formula; space group; method; E_mix (ref. InSb and AlSb, both F-43m) [meV per atom]
ordered Al0.5In0.5Sb; P-4m2; PET-MAD-S 1.6+D3(BJ) (machine-learned potential); 12.69